crystal; space group; case; theory; ruthenium isomer shift referenced to metallic ruthenium [mm/s]; Ru quadrupole interaction eQV_zz [mm/s]; ruthenium electric field gradient (Vzz) [×10²¹ V/m²]; quadrupole asymmetry parameter for ruthenium
La2CuRuO6; P-1, #2; 99Ru Mössbauer parameters; DFT-r2SCAN; -0.22; 0.92; 11.8; 0.23